## bare Ge(100) p(2×2) surface with tilted dimers, surface Ge atom (bonded to 3 Ge, and to Ti of the adsorbate; 0.4 Å below the adsorbate-free surface's top heavy atom) beside intact adsorbed TiCl4, adsorbate coverage of 0.78 per nm²
r2SCAN on r2SCAN+rVV10 geometries results
Bader charge of Ge (ground state): -0.08 e
Bader charge of Ge (with the core hole, counting its charge): -0.39 e